| Crystal | Symmetry | System | Method | Remark | Result |
|---|---|---|---|---|---|
| O + Al(C₂H₅)₃ → OH + Al(CH₃CH)(C₂H₅)₂ (abstraction, gas phase) | - | - | r2SCAN-D4//ωB97X-D3(BJ) | - | H(products) − H(reactants) at 298 K -68.2 kJ mol⁻¹ |
| GaF₃(01-12) with one added GaF₃ unit | - | reaction Ga* + 3 F* + 2 C2H6(g) → GaF(C2H5)2(g) + 2 HF(g) at the added Ga atom (originally bonded to 6 F), 2.01 nm² cell | ωB97M-V//r2SCAN+rVV10 | r2SCAN+rVV10 missed its lab check on which materials etch | overall reaction energy, normalized per atom removed 4.43 eV |
| rutile TiO₂, clean (110) surface | - | ordered monolayer of the carboxylic acid C12H24O3 (R-COOH → RCOO* + H*, R = 11-hydroxyundecyl, H* on a surface anion), 5.23 molecules per nm², 2 per cell | rev-vdW-DF2 | this kind of calculation missed its lab check; sensitive to the slab's thickness; such changes were mostly too negative; not every molecule is bonded to the surface; protons moved, so the layer isn't quite the equation's product | change in work function after coating, taken as the vacuum-level step with band bending neglected -2.52 eV |
| the reaction Si2H6* → SiH3SiH2* + H* on Si-terminated IrSi(011) (axes b < a < c) precovered with 5.1 F per nm² | - | 1.57 nm² cell | r2SCAN+rVV10//rev-vdW-DF2 | the same calculation in rev-vdW-DF2 missed its lab check on clean surfaces' barriers; any barrier to entering the layer is left out | apparent activation energy relative to the gas-phase reactant -0.79 eV |
| wurtzite AlN with 2.08% Li and 4.17% Ti on the cation sublattice | - | stress-free, one quasi-random Al45Ti2LiN48 cell, uniform polarization reversal through the layered hexagonal structure | r2SCAN+rVV10 | this method missed its lab check; real films switch at far lower fields | E_c (intrinsic, max. path slope, forward) 25.6 MV/cm; intrinsic switching field from the maximum slope of the energy path, backward 25.6 MV/cm |
| gaseous MoO(NMe2) | - | name: (dimethylamido)oxomolybdenum | binary-encounter-Bethe (BEB) theory on G0W0 levels//ωB97X-D3(BJ) | not checked against measurements | total electron ionization cross section at 8 eV 0.0783 Å²; total electron ionization cross section at 10 eV 0.677 Å²; total electron ionization cross section at 12 eV 1.53 Å²; total electron ionization cross section at 15 eV 3.30 Å²; total electron ionization cross section at 20 eV 6.61 Å²; total electron ionization cross section at 30 eV 11.2 Å² |
| tetragonal (P42/nmc) Hf0.5Zr0.5O2 with Ce on 12.5% of the cation sites | - | clamped to the polar phase's (001) plane at 0% biaxial strain, in its own lowest orientation, one quasi-random Hf14Zr14Ce4O64 cell | HSE06 on r2SCAN+rVV10 geometries | the same calculation in r2SCAN+rVV10 missed its lab check | relative energy with respect to the ferroelectric Pca2_1 film 38.3 meV per formula unit |
| aqueous cleavage of the Si-O bond of Si(OH)F2-OH by HF2⁻ with NH4⁺ | - | 3 further explicit waters, etchant at 1 mol/L, its parts already together, associative path | PBE0-D3(BJ)/SMD//B3LYP-D4 | this method missed its lab check; the change with temperature is unreliable | base-10 logarithm of the per-bond Eyring rate in s⁻¹ at 80 °C and a pre-associated etchant concentration of 1 mol L⁻¹ 6.7 |
| a-InGaZnO (In:Ga:Zn = 3:2:1) | - | hydroxyl's H at interstitial H (charge +1) | r2SCAN meta-GGA | such values missed their lab check, which had only other elements; a learned potential made the glass; some sites include a lasting rearrangement of the glass | ²H C_Q magnitude (mean of the 8 sites on O bonded to 2 In and 1 Ga) 0.233 MHz; ²H C_Q magnitude (mean of the 4 sites on O bonded to 2 In and 1 Zn) 0.244 MHz; ²H C_Q magnitude (mean of the 5 sites on O bonded to 1 In and 1 Ga) 0.197 MHz |
| thermal ALD of CuAl2 on Al/Cu-terminated θ-CuAl2(101) from Cu(P(CH3)3)Cp, then AlH(CH3)2 | - | doses: 10 Pa for 2 s then 100 Pa for 10 s, with 5 s purges | a mean-field microkinetic model on rev-vdW-DF2 (worse than guessing on published processes) | this model missed its lab check; the precursor already loosens a ligand as it lands; the model has no sink for the precursor's carbon, so any that stays limits growth; saturation is unsure, as dense layers rebuild the surface; unlimited, CVD-like growth from an endless supply of gas, off the film's composition, with solid C favoured; the amount may depend on the film's assumed reach; the co-reactant alone keeps depositing its own metal | net Al atom uptake per ALD cycle at 400 °C 4e+06 atoms/nm²; net Cu atom uptake per ALD cycle at 400 °C 40 atoms/nm² |
| tin adatom on zirconium (0001) | - | - | DFT (PBEsol) | - | d_min(adatom–Zr) at the saddle point of the lowest-energy hopping path 2.87 Å; adatom height at the transition state of the easiest hop, relative to the clean surface's outermost atom 2.17 Å; unsigned Hirshfeld spin moment of the adatom in the transition state for the easiest hop 0.00 μB |
| FE Hf₀.₅Zr₀.₅O₂(111) (Pca2_1) between (111)-oriented platinum plates with no voltage across them | - | 6 cation planes thick, ordered alloy, fcc Pt strained to fit the film, abrupt single-domain model, polarization counted from cubic fluorite, with 1/2 N added for each outermost cation at its top interface, polarized toward the top interface, at the interface that the polarization points away from | r2SCAN+rVV10 | not checked against measurements; an electrode reconstructed | interlayer spacing between the last cation layer of the film and the first electrode layer 3.00 Å; interface-plane rumpling on the electrode side 0.15 Å; net Bader charge on the half of the electrode adjacent to the interface 0.29 e/nm²; mean Bader charge on the outermost oxygen atoms of the film -1.21 e; furthest extent of the film's oxygen beyond its last cation layer towards the electrode 1.08 Å |
| unsupported 6-cation-layer Hf₀.₅Zr₀.₅O₂ (101) slab cleaved from the tetragonal P42/nmc phase | - | indexed on a 3.6 × 3.6 × 5.2 Å cell, Hf and Zr in alternate planes, bare, doped with 1 La for Hf and 1 F for O per 45 Å² cell, dopants in the outermost cation layer | LDA on r2SCAN+rVV10 geometries | the same calculation in r2SCAN+rVV10 missed its lab check; the doped film is only metastable; the doped film is only metastable with the dopants in the middle | energy change on moving La from the middle of the film to the given site (negative if favorable) -2.185 eV per La |
| indium gallium zinc oxide (InGaZnO₄) | P2/m, #10 | N_O-N_O, Ga and Zn ordered in rows, charge -1, spin 1/2, on the O site with 2 Ga and 2 Zn at a mean 2.03 Å and the O site with 2 Ga and 2 Zn at a mean 2.03 Å, about C1 symmetry, nucleus: Ga with 4 O at 1.87 to 2.19 Å and 1 N at 1.91 Å, 1.91 Å from the atom with the most spin | DD-PBE0 on HSE06 geometries | - | ⁶⁹Ga nuclear quadrupole coupling eQV_zz/h -21.9 MHz; local spin population from Voronoi analysis -0.006 electrons |
| yttrium aluminum garnet (Y₃Al₅O₁₂) | - | Au_Y center | HSE06 hybrid DFT | - | minimum Au–O interatomic distance in charge state +2 2.06 Å; Au displacement from the ideal lattice site, charge state +2 0.13 Å; minimum Au–O interatomic distance in charge state +1 2.07 Å; Au displacement from the ideal lattice site, charge state +1 0.02 Å; minimum Au–O interatomic distance in charge state 0 2.09 Å; Au displacement from the ideal lattice site, charge state 0 0.00 Å |
| Co at the Σ5 (310)[001] symmetric tilt grain boundary in fcc Ir | - | substituting for Ir, 4.28 solute atoms per nm² | r2SCAN + Landauer transport | this method missed its lab check on pure metals' clean boundaries; the solute hardly binds there; the solute's site lies off the boundary plane; the functionals differ widely on the added resistance; what a magnetic solute adds depends strongly on the functional; may not be converged | specific resistance of the spin-up channel 1.69 fΩ m²; spin-down RA product 1.70 fΩ m² |